DFT results

Q: What does DFT-r2SCAN give for an O atom (bonded to 3 Ga at 1.84 to 2.17 Å) in non-crystalline Ga2O3 (defect-free, melt-quenched sample 8) (remark: such values missed their lab check; a learned potential made the glass)?
A: The ¹⁷O quadrupolar coupling constant C_Q is 5.19 MHz and the quadrupolar asymmetry parameter ηQ is 0.69.

Q: What does collision-limit rate theory on PW6B95-D3(BJ)//ωB97X-D3(BJ) give for the gas-phase protolysis Ir(acac)(cod) + CH3CH(CH3)OH → Ir(CH3CH(CH3)O)(cod) + Hacac (Hacac: acetylacetone (enol), acac: acetylacetonate, cod: 1,5-cyclooctadiene) (remark: the same calculation in ωB97M-V missed its lab check on rates; no saddle was found, and the real rate may be far lower)?
A: The log10 k∞ at 100 °C (upper limit, k∞ in cm³ molecule⁻¹ s⁻¹) is -27.8, the log10 k∞ at 200 °C (upper limit, k∞ in cm³ molecule⁻¹ s⁻¹) is -23.8, the log10 k∞ at 300 °C (upper limit, k∞ in cm³ molecule⁻¹ s⁻¹) is -21.3 and the log10 k∞ at 400 °C (upper limit, k∞ in cm³ molecule⁻¹ s⁻¹) is -19.4.

Q: What does RPBE at r2SCAN's lattice give for Si on the Al site in theta-Al2O3 (q = +1, point group Cs)?
A: The mean Si–O distance (defect Si to 4 O neighbours) is 1.655 Å.

Task: estimate the DFT-HSE06 result for a silicon dangling bond bonded to three N with Sb substituted for the silicon atom, near the interface of Si3N4 on the polar faces of GaN (interface 2, GaN (000-1) (N face)/amorphous Si3N4, d = 1.0 Å into the Si3N4) (remark: one site in one model; not checked against measurements).
Answer: passivation reaction energy (negative if exothermic) exchanging atoms with rhombohedral Sb and Si (Fermi level at mid-gap of GaN) 2.41 eV

Task: estimate the optB88-vdW//rev-vdW-DF2 result for the reaction Ir(MeCp)(cod)* → Ir(cyclo[C(CH2)CHCHCHCH])(cod)* + H* on Ir(100) (cod: 1,5-cyclooctadiene) (remark: this method puts whole depositions too far uphill; an adsorbate's ring lies on the surface, and has nearly left its metal).
Answer: energy change of the surface reaction, each species adsorbed on its own -3.28 eV

Q: What does r2SCAN+rVV10 give for the reaction AsH3(g) + Cl* → AsH2* + HCl(g) (exchange with a surface group; the molecule's H atom bonds to the surface group's Cl atom, and the rest of the molecule stays on the surface) at a surface Ga atom on otherwise clean GaAs(110) (a neighbouring As bears H, 1.35 nm² cell) (remark: not checked against measurements)?
A: The reactant adsorption energy (negative if bound) is -0.88 eV, the reaction energy after desorption of the gaseous product, relative to the separated reactants is 0.87 eV, the reaction energy to the adsorbed product state, referenced to the separated reactants, before desorption is 0.49 eV and the energy required to desorb the gaseous product is 0.38 eV.

Q: What does RPBE on rescaled rev-vdW-DF2 geometries give for inward diffusion of N at the Nb(110) surface (1.6 N atoms/nm², from its most stable site on the surface to that up to 2.15 Å deep) (remark: the same calculation in rev-vdW-DF2 missed its lab check)?
A: The ZPE-uncorrected overall barrier is 1.25 eV.

Q: What does ωB97X-D3(BJ) give for the transition state of the gas-phase oxygen transfer Ir(Me-amd)(CO) + N2O → IrO(Me-amd)(CO) + N2 (singlet path; Me-amd: N,N'-dimethylacetamidinate)?
A: The r(N–O) for the bond being broken is 1.67 Å, the bond order (Mayer) of the N–O bond undergoing cleavage is 0.47, the Ir···O separation in the nascent bond is 2.01 Å and the Mayer bond order of the forming Ir-O bond is 0.96.

Task: estimate the DD-RSH-CAM result for C at an interstitial site in ordered In0.25Al0.75P in P-43m (ordered phase of the alloy) (remark: a lower state may be missing; a charge may not be stable; this method missed its lab check).
Answer: transition level ε(2+/1+) measured from the VBM 0.25 eV, transition level ε(2+/1+) measured down from the CBM 2.29 eV, transition level ε(1-/2-) measured from the VBM 2.52 eV and transition level ε(1-/2-) measured down from the CBM 0.03 eV

Task: estimate the HSE06 + one-dimensional multiphonon theory result for Al on the Ge site in α-quartz GeO2 (total spin moment of 2 μB in the +1 charge state and 1 μB in the 0 charge state, with a metastable structure in the +1 charge state) (remark: a real capture probably passes through an excited state; from an extrapolated curve; near or past the s-wave limit, so it only shows fast capture; such values missed their lab check badly, and real capture can be far faster).
Answer: hole capture cross section by direct multiphonon emission at room temperature for the defect in charge state 0 5.4e-15 cm², hole capture cross section by direct multiphonon emission at 150 K for the defect in charge state 0 5.3e-15 cm², hole capture cross section by direct multiphonon emission at 450 K for the defect in charge state 0 5.8e-15 cm², Cp (300 K, direct multiphonon capture, defect charge q = 0 before capture) 2e-08 cm³/s and Ea(σp) near 300 K, q = 0 before capture 0.00 eV

Task: estimate the DFT-PBEsol result for the band of the O-H stretch of hydrogen-bonded OH bonded to two Hf (the higher in wavenumber of 2 such; one mode per cell) at the reacting site after the step N-H* + MoO2Cl2 → N-MoO2Cl* + HCl on aminated monoclinic HfO2(001), with 3.8 bridging NH2 and 3.8 bridging OH per nm² (1.1 nm² cell) (remark: not checked against measurements; the product may have lower forms; rough, from few k-points).
Answer: in-plane IR intensity per cell (x + y) 3100 km/mol

Task: estimate the PBEsol on rescaled r2SCAN geometries result for I at an interstitial site in TiSi2 in Fddd (I_Si plus the kicked-out Si atom, p_HI = p_H2 = 1 bar, competing compounds not considered) (remark: not checked against measurements; the small cell strains the interstitial, raising its energy).
Answer: log10 of the equilibrium concentration of dissolved I in atoms per host atom at 100 °C -67.7, log10 of the equilibrium concentration of dissolved I in atoms per host atom at 400 °C -40.1 and log10 of the equilibrium concentration of dissolved I in atoms per host atom at 800 °C -27.2

Task: estimate the DFT-HSE06 result for a defect pair of Ge on a lattice site and Cl at an interstitial site in Si (net spin moment: 0 μB for charge +1, 1 μB for charge 0) (remark: the pair isn't bound at some charges; depends on the cell's size).
Answer: configuration coordinate displacement ΔQ for the +1/0 transition 1.20 amu^½ Å and ΔR_max between charge states +1 and 0 0.16 Å

Q: What does HSE06 on r2SCAN geometries give for an O atom (bonded to 3 In and 1 Zn; 3.65 Å from the defect) at an O vacancy (charge +2; the missing O was bonded to 2 In and 1 Zn; nearest metals Zn at 2.3 Å, In at 2.3 Å, In at 2.5 Å, Zn at 3.0 Å and Zn at 3.1 Å) in amorphous indium-zinc oxide (5:1 In:Zn) (remark: such values missed their lab check; a learned potential made the glass)?
A: The ¹⁷O quadrupolar coupling constant C_Q is 1.43 MHz.

Q: What does LAK on r2SCAN geometries give for an In atom (bonded to 6 O; 3.85 Å from the defect) at an O vacancy with one H 2.3 Å away (charge -1; as H on metal; the missing O was bonded to 4 In; the metals nearest to the vacant site are Ga at 1.6 Å, In at 2.2 Å, In at 2.3 Å, In at 2.6 Å and In at 3.7 Å) in amorphous In-Ga oxide (In:Ga = 3:1) (remark: such values missed their lab check, which had only other elements; a learned potential made the glass; it may ionize in a larger cell; metals trap two of the electrons, and in HSE06 such forms are almost never as stable as charge +1)?
A: The ¹¹⁵In NMR quadrupolar coupling parameter C_Q is -209 MHz.

Q: What does DFT-r2SCAN give for BaF2 in Fm-3m (cubic fluorite phase, [100] tensile loading, zero lateral and shear stresses) (remark: past the first instability in r2SCAN)?
A: The min. phonon freq. (17.5% tensile strain, small-supercell q-points, excl. Γ acoustic modes, imaginary if < 0) is -0.64 THz, the min. phonon freq. (27.5% tensile strain, small-supercell q-points, excl. Γ acoustic modes, imaginary if < 0) is -4.46 THz and the min. phonon freq. (42.5% tensile strain, small-supercell q-points, excl. Γ acoustic modes, imaginary if < 0) is -6.74 THz.

Q: What does harmonic transition-state theory on optB88-vdW//rev-vdW-DF2 give for the splitting of adsorbed CO into adsorbed carbon and oxygen atoms on the rhodium (211) surface already carrying 5.6 carbon atoms per square nanometer (supercell area of 1.07 nm²) (remark: the same calculation in rev-vdW-DF2 missed its lab check on clean surfaces' barriers; the layer has a lower arrangement that the search missed; the layer rearranges into a lower form than its reference)?
A: The log10(reaction probability per collision from the gas) at 300 °C, site blocking by the layer ignored is -10.1.

Task: estimate the ωB97X-D3(BJ) result for the reactant complex (RC) of the oxidative addition Mo(C6H6)(CO)2(g) + Si2H6(g) → Mo(C6H6)(SiH3)2(CO)2(g) (singlet spin state).
Answer: interatomic distance for the Si–Si bond that undergoes cleavage 2.32 Å, Mayer BO for the Si-Si bond that undergoes cleavage 0.95, Mo–Si bond length (shorter bond formed by the reaction) 2.50 Å, Mayer bond order of the shorter Mo-Si bond formed in the reaction 0.71, r(Mo–Si) for the longer of the bonds formed in the reaction 4.09 Å and molybdenum–silicon Mayer bond order for the longer bond formed during the reaction 0.00

Task: estimate the rev-vdW-DF2 result for the dissociation of adsorbed MoOF4 into adsorbed MoOF3 and F on CH3-precovered Mo(110) (7.1 CH3 per nm²) (supercell area of 1.12 nm²) (remark: this method missed its lab check on clean surfaces' barriers; the barrier may be too high, as the path starts above the reactants' lowest state; the layer rearranges into a higher form than its reference, and a lower one may exist).
Answer: coverage-induced shift of the transition-state energy from its clean-surface value, both relative to the gas phase 2.05 eV

Task: estimate the DFT-PBEsol result for Hf0.75Zr0.25O2:Sc (Pca2₁, 12.5% cation-site substitution, 3.12% of O sites vacant for charge balance) (no applied stress, one quasirandom Hf21Zr7Sc4O62 supercell, lowest-energy route found for polarity inversion of 32 f.u., path unconstrained) (remark: not checked against measurements).
Answer: barrier height for polarization switching 22.0 meV per formula unit

Q: What does PBEsol on HSE06 geometries give for Hg on Ge's site in diamond-cubic Ge in Fd-3m (at the measured lattice, charge -1, spin 1/2, about Cs symmetry, nucleus: Ge with 4 Ge at 2.44 to 2.45 Å, 3.94 Å from the atom with the most spin) (remark: probably depends on the cell's size; sensitive to the k-mesh)?
A: The spin density integrated over the atom's Voronoi cell is 0.019 electrons.

Q: What does BEEF-vdW on rev-vdW-DF2 geometries give for an ordered monolayer of the phosphonic acid C4H11O3P (R-PO(OH)2 → RPO3* + H2, R = butyl) on clean RuAl(110) (remark: this kind of calculation missed its lab check; r2SCAN+rVV10's magnetism here may be an artefact; at one density or more, the molecules pull a cation off the surface, and may etch it)?
A: The most favorable packing density by energy per molecule (3.19 or 3.99) is 3.19 molecules/nm².

Task: estimate the optB88-vdW//rev-vdW-DF2 result for the reaction Ta(NH2)Cp(CO)2* → Ta(NH2)Cp(CO)* + CO* on N-terminated ε-TaN(10-11) (remark: this method puts whole depositions too far uphill).
Answer: energy change of the surface reaction, each species adsorbed on its own -0.52 eV

Task: estimate the DD-RSH-CAM result for Pt on the Mg site in Al2MgO4 spinel (remark: a further charge may be stable).
Answer: lowest charge state that is stable -2 e

Task: estimate the harmonic transition-state theory on optB88-vdW//rev-vdW-DF2 result for SiHCl3(ads) → SiCl3(ads) + H(ads) on Si-terminated TaSi2(10-12), CH3-precovered at 7.9 nm⁻² (supercell area of 1.53 nm²) (remark: the same calculation in rev-vdW-DF2 missed its lab check on clean surfaces' barriers; the surface itself rearranges; the layer has a lower arrangement that the search missed; the barrier may be too low, as DFT didn't follow the whole path; may be too fast, as any rise to the separated fragments isn't counted).
Answer: base-10 logarithm of the forward reaction rate constant in s⁻¹ at 200 °C 2.4, base-10 logarithm of the forward reaction rate constant in s⁻¹ at 300 °C 4.3 and base-10 logarithm of the forward reaction rate constant in s⁻¹ at 400 °C 5.6

Task: estimate the ωB97M-V//r2SCAN+rVV10 result for the ligand transfer O* + CF4 → O-CF3* + F*, which hands F to a top Si atom (originally bonded to 4 O) on amorphous SiO2 with a free OH coverage of 1.4 per nm² (1.45 nm² supercell) (remark: not checked against measurements; a lower path may exist; one patch of a glass that a learned potential made; the site is in a strained three-membered ring; the surface is metastable, as it has a lower form).
Answer: activation barrier relative to the adsorbed state 3.37 eV, transition state energy with respect to the separated reactants 3.06 eV, reverse activation energy 4.08 eV and Ea,overall (largest rise from any state to a later one) 3.37 eV

Task: estimate the DD-r2SCAN result for Ca on Al's site next to S on N's site in wurtzite AlN in P63mc (in its lowest form at each charge) (remark: not checked against measurements).
Answer: charge-state +1 relaxation volume, Fermi level pinned to the valence band edge 23.7 Å^3, relaxation volume ΔV_rel of the +1 charge state, Fermi energy at the conduction band edge 30.7 Å^3, strain derivative of the defect formation energy, dE_f/dε, for biaxial tension in the (001) plane, q = +1, EF at the VBM -466 meV/%, dE_f/dε for uniaxial stress ∥ [100] (ε > 0 in tension, q = +1, EF = E_VBM, min. over orientations) -169 meV/% and strain coefficient of the formation energy (tension positive) for uniaxial loading along [100] with free lateral relaxation, most positive over orientations, charge +1, Fermi level at EV -160 meV/%

Task: estimate the HSE06 on r2SCAN geometries result for an O atom (bonded to 2 Ga and 1 Zn; 2.79 Å from the defect) at an O vacancy holding one H (charge +1; as H on metal; the missing O was bonded to 2 Ga and 1 Zn; nearest metals Ga at 1.8 Å, Ga at 2.7 Å, Zn at 3.0 Å, Zn at 3.5 Å and Ga at 3.6 Å) in amorphous gallium-zinc oxide (1:1 Ga:Zn) (remark: such values missed their lab check; a learned potential made the glass).
Answer: ¹⁷O quadrupolar coupling constant C_Q 5.25 MHz

Q: What does HSE06 on r2SCAN geometries give for an O atom (bonded to 1 Ga and 3 Zn at 1.82 to 2.41 Å) in non-crystalline In–Ga–Zn oxide with [In]:[Ga]:[Zn] = 1:3:6 (defect-free, melt-quenched sample 8) (remark: such values missed their lab check; a learned potential made the glass)?
A: The ¹⁷O quadrupolar coupling constant C_Q is 3.72 MHz.

Task: estimate the r2SCAN+rVV10//rev-vdW-DF2 result for the dissociation of adsorbed AlCl3 into adsorbed AlCl2 and Cl on the I-covered, Al-terminated Al3Ti(110) surface (6.4 I nm⁻²) (supercell area of 1.4 nm²) (remark: the same calculation in rev-vdW-DF2 missed its lab check on clean surfaces' barriers; an adsorbed state may be short-lived; the layer has a lower arrangement that the search missed; the saddle has no imaginary mode on a rigid slab; getting through the layer probably has a higher barrier; the saddle is mainly another motion than the bond's breaking).
Answer: reaction barrier measured from the adsorbed reactant 1.54 eV

Q: What does r2SCAN+rVV10 give for one Kr atom in glassy SnO2 (TS geometry at one supercell's bottleneck, centred 1.55 Å from the nearest atom of the empty host, with a closest Kr–O contact of 2.51 Å) (remark: a learned potential made the glass; bonds of the glass change; what the saddle joins is unconfirmed; one of the path's saddles is unconfirmed, so the barrier may be too low; a lower path may be missing; the top is approximate, as no saddle converged)?
A: The q_Bader(Kr) is 0.03 e, the largest atomic displacement u_max (glass atoms only) is 1.01 Å and the glass deformation energy E_def is 3.36 eV.

Task: estimate the optB86b-vdW result for a 4-layer stack of GaS in AbbA CaaC AccA CbbC stacking (sites lettered from the bottom, anions in capitals) (remark: not checked against measurements).
Answer: electrostatic potential offset of layer 2 relative to layer 1 (averaged over each layer's atoms, layers labelled from the bottom) 21.7 mV, electrostatic potential offset of layer 3 relative to layer 2 (averaged over each layer's atoms, layers labelled from the bottom) 0.0 mV and electrostatic potential offset of layer 4 relative to layer 3 (averaged over each layer's atoms, layers labelled from the bottom) -21.7 mV